{"formula": "Au3Bi2Sb2", "sg": "C2/m", "case": "Sb-121 Moessbauer spectrometry", "xc": "r²SCAN+rVV10", "isomeric shift of Sb referred to InSb [mm/s]": -2.23, "e²qQ for Sb [mm/s]": -3.73, "V_zz(Sb) [×10²¹ V/m²]": 8.50, "antimony electric field gradient (EFG) asymmetry parameter": 0.17}
{"formula": "Ti3V3Sb2", "sg": "R32", "case": "121Sb Mössbauer spectrum", "xc": "r²SCAN", "isomeric shift of Sb referred to InSb [mm/s]": 3.21, "e²qQ for Sb [mm/s]": -0.23, "V_zz(Sb) [×10²¹ V/m²]": 0.53, "antimony electric field gradient (EFG) asymmetry parameter": 0.85}
{"formula": "VSbSe3", "sg": "Pnma", "case": "Sb-121 Moessbauer spectrometry", "xc": "r²SCAN+rVV10", "isomeric shift of Sb referred to InSb [mm/s]": -5.19, "e²qQ for Sb [mm/s]": 9.72, "V_zz(Sb) [×10²¹ V/m²]": -22.2, "antimony electric field gradient (EFG) asymmetry parameter": 0.25}
{"formula": "HfSb", "sg": "P2_13", "case": "Sb-121 Moessbauer spectrometry", "xc": "r²SCAN", "isomeric shift of Sb referred to InSb [mm/s]": 1.15, "e²qQ for Sb [mm/s]": 2.21, "V_zz(Sb) [×10²¹ V/m²]": -5.04, "antimony electric field gradient (EFG) asymmetry parameter": 0.00}
{"formula": "Zr6AgSb2", "sg": "P-62m", "case": "Sb-121 Moessbauer spectrometry", "xc": "r²SCAN", "isomeric shift of Sb referred to InSb [mm/s]": 2.15, "e²qQ for Sb [mm/s]": -1.64, "V_zz(Sb) [×10²¹ V/m²]": 3.75, "antimony electric field gradient (EFG) asymmetry parameter": 0.00}
{"formula": "SrCuBiSb", "sg": "P4/nmm", "case": "Sb-121 Moessbauer spectrometry", "xc": "r²SCAN+rVV10", "isomeric shift of Sb referred to InSb [mm/s]": 0.92, "e²qQ for Sb [mm/s]": -2.74, "V_zz(Sb) [×10²¹ V/m²]": 6.24, "antimony electric field gradient (EFG) asymmetry parameter": 0.00}
{"formula": "TcSbO2F8", "sg": "P2_1/c", "case": "Sb-121 Moessbauer spectrometry", "xc": "r²SCAN+rVV10", "isomeric shift of Sb referred to InSb [mm/s]": 9.78, "e²qQ for Sb [mm/s]": -8.24, "V_zz(Sb) [×10²¹ V/m²]": 18.8, "antimony electric field gradient (EFG) asymmetry parameter": 0.03}
{"formula": "Fr3AmSb2O6", "sg": "P-3m1", "case": "Sb-121 Moessbauer spectrometry", "xc": "r²SCAN", "isomeric shift of Sb referred to InSb [mm/s]": 0.41, "e²qQ for Sb [mm/s]": 12.22, "V_zz(Sb) [×10²¹ V/m²]": -27.9, "antimony electric field gradient (EFG) asymmetry parameter": 0.00}
{"formula": "Ba2Pd6SbAs", "sg": "R-3m", "case": "Sb-121 Moessbauer spectrometry", "xc": "r²SCAN", "isomeric shift of Sb referred to InSb [mm/s]": 2.76, "e²qQ for Sb [mm/s]": 4.03, "V_zz(Sb) [×10²¹ V/m²]": -9.19, "antimony electric field gradient (EFG) asymmetry parameter": 0.00}
{"formula": "Hf3Pt4Bi2Sb2", "sg": "I-42m", "case": "Sb-121 Moessbauer spectrometry", "xc": "r²SCAN", "isomeric shift of Sb referred to InSb [mm/s]": 1.77, "e²qQ for Sb [mm/s]": 4.23, "V_zz(Sb) [×10²¹ V/m²]": -9.66, "antimony electric field gradient (EFG) asymmetry parameter": 0.09}
{"formula": "Fe2Sb", "sg": "P4/nmm", "case": "Sb-121 Moessbauer spectrometry", "xc": "r²SCAN", "isomeric shift of Sb referred to InSb [mm/s]": 0.81, "e²qQ for Sb [mm/s]": 3.04, "V_zz(Sb) [×10²¹ V/m²]": -6.94, "antimony electric field gradient (EFG) asymmetry parameter": 0.00}
{"formula": "Ba6Bi2SbN", "sg": "P2_1/c", "case": "Sb-121 Moessbauer spectrometry", "xc": "r²SCAN+rVV10", "isomeric shift of Sb referred to InSb [mm/s]": 0.92, "e²qQ for Sb [mm/s]": -2.65, "V_zz(Sb) [×10²¹ V/m²]": 6.04, "antimony electric field gradient (EFG) asymmetry parameter": 0.56}
{"formula": "orthorhombic BiSbSe3", "sg": "Pnma", "case": "121Sb Mössbauer spectrum", "xc": "r²SCAN+rVV10", "isomeric shift of Sb referred to InSb [mm/s]": -6.00, "e²qQ for Sb [mm/s]": 7.76, "V_zz(Sb) [×10²¹ V/m²]": -17.7, "antimony electric field gradient (EFG) asymmetry parameter": 0.01}
{"formula": "Rb3SbCl6", "sg": "P2_1/c", "case": "Sb-121 Moessbauer spectrometry", "xc": "r²SCAN+rVV10", "isomeric shift of Sb referred to InSb [mm/s]": -10.87, "e²qQ for Sb [mm/s]": -0.55, "V_zz(Sb) [×10²¹ V/m²]": 1.25, "antimony electric field gradient (EFG) asymmetry parameter": 0.87}
{"formula": "NaYCu2Sb2", "sg": "P-3m1", "case": "121Sb Mössbauer spectrum", "xc": "r²SCAN", "isomeric shift of Sb referred to InSb [mm/s]": 1.88, "e²qQ for Sb [mm/s]": 2.96, "V_zz(Sb) [×10²¹ V/m²]": -6.74, "antimony electric field gradient (EFG) asymmetry parameter": 0.00}
{"formula": "Ag5SbS4", "sg": "Immm", "case": "Sb-121 Moessbauer spectrometry", "xc": "r²SCAN", "isomeric shift of Sb referred to InSb [mm/s]": -8.26, "e²qQ for Sb [mm/s]": 0.53, "V_zz(Sb) [×10²¹ V/m²]": -1.21, "antimony electric field gradient (EFG) asymmetry parameter": 0.12}
{"formula": "PaUSbN2", "sg": "I4mm", "case": "121Sb Mössbauer spectrum", "xc": "r²SCAN", "isomeric shift of Sb referred to InSb [mm/s]": 0.81, "e²qQ for Sb [mm/s]": 2.33, "V_zz(Sb) [×10²¹ V/m²]": -5.31, "antimony electric field gradient (EFG) asymmetry parameter": 0.12}
{"formula": "stibivanite (VSb2O5)", "sg": "C2/c", "case": "Sb-121 Moessbauer spectrometry", "xc": "r²SCAN", "isomeric shift of Sb referred to InSb [mm/s]": -3.85, "e²qQ for Sb [mm/s]": 16.32, "V_zz(Sb) [×10²¹ V/m²]": -37.2, "antimony electric field gradient (EFG) asymmetry parameter": 0.25}
{"formula": "Ti6NiSb2", "sg": "P-62m", "case": "121Sb Mössbauer spectrum", "xc": "r²SCAN", "isomeric shift of Sb referred to InSb [mm/s]": 2.10, "e²qQ for Sb [mm/s]": -2.58, "V_zz(Sb) [×10²¹ V/m²]": 5.87, "antimony electric field gradient (EFG) asymmetry parameter": 0.08}
{"formula": "Y4GeCSb", "sg": "Cmcm", "case": "Sb-121 Moessbauer spectrometry", "xc": "r²SCAN", "isomeric shift of Sb referred to InSb [mm/s]": 1.79, "e²qQ for Sb [mm/s]": 4.42, "V_zz(Sb) [×10²¹ V/m²]": -10.1, "antimony electric field gradient (EFG) asymmetry parameter": 0.12}
{"formula": "Sr4AuSb2", "sg": "R-3m", "case": "121Sb Mössbauer spectrum", "xc": "r²SCAN+rVV10", "isomeric shift of Sb referred to InSb [mm/s]": 1.27, "e²qQ for Sb [mm/s]": -0.13, "V_zz(Sb) [×10²¹ V/m²]": 0.30, "antimony electric field gradient (EFG) asymmetry parameter": 0.00}
{"formula": "ZnSb", "sg": "P21/c", "case": "121Sb Mössbauer spectrum", "xc": "r²SCAN+rVV10", "isomeric shift of Sb referred to InSb [mm/s]": 0.07, "e²qQ for Sb [mm/s]": -12.38, "V_zz(Sb) [×10²¹ V/m²]": 28.2, "antimony electric field gradient (EFG) asymmetry parameter": 0.58}
{"formula": "Au3Sn2Sb2", "sg": "C2/m", "case": "Sb-121 Moessbauer spectrometry", "xc": "r²SCAN+rVV10", "isomeric shift of Sb referred to InSb [mm/s]": -1.64, "e²qQ for Sb [mm/s]": 5.60, "V_zz(Sb) [×10²¹ V/m²]": -12.8, "antimony electric field gradient (EFG) asymmetry parameter": 0.83}
{"formula": "MgPt7Sb2", "sg": "I4/mmm", "case": "Sb-121 Moessbauer spectrometry", "xc": "r²SCAN", "isomeric shift of Sb referred to InSb [mm/s]": 2.19, "e²qQ for Sb [mm/s]": 1.29, "V_zz(Sb) [×10²¹ V/m²]": -2.93, "antimony electric field gradient (EFG) asymmetry parameter": 0.00}